Calculated properties

## Zr4AlC3 (space group P63/mmc), neutral C vacancy (site 1 of 2), 48-atom cell
DFT (PBEsol) results
density of states N(E) averaged over approximately E<sub>F</sub> ± 0.4 eV: 0.327 states/eV per atom

## Rb2VF2Cl4 (space group C2/m)
r²SCAN+D3(BJ)-ATM results
maximum spin magnetic moment on a single atom: 0.798 μ_B

## Y2Pt9Ag (space group P4/mmm)
hybrid DFT (HSE06) results
density of states N(E) averaged over approximately E<sub>F</sub> ± 0.4 eV: 0.630 states/eV per atom

## Ni3 Rh1, slab cut parallel to the (100) plane, thickness ≈ 8 Å, indexed as {0001} in the underlying hexagonal cell, Pd substituted for the outermost Ni
DFT-LDA results
density of states N(E) averaged over approximately E<sub>F</sub> ± 0.2 eV: 1.615 states/eV per atom
spin polarisation near the Fermi level: -20.86 %
maximum spin magnetic moment on a single atom: 0.749 μ_B

## Co3Cu2Al8 (space group Cmmm), (110) surface, 6.5 Å film
DFT (r2SCAN) results
surface energy σ: 1.56 J/m^2

## rhombohedral Bi3 Sb1 Te4 Y8 (space group R-3m, #166)
DFT (r2SCAN) results
density of states N(E) averaged over approximately E<sub>F</sub> ± 0.4 eV: 0.409 states/eV per atom

## cubic Ir3 Nb1 (space group Pm-3m, #221), titanium on the iridium site, substituted fraction x = 1/24
DFT (PBEsol) results
substitutional energy: 0.15 eV

## trigonal Bi1 Ge1 Te3 (space group P-31m, #162), antimony on the bismuth site, substituted fraction x = 1/6
HSE06+D3(BJ) results
remark: doubtful: it includes the strain energy of another functional's geometry
substitutional energy: 0.43 eV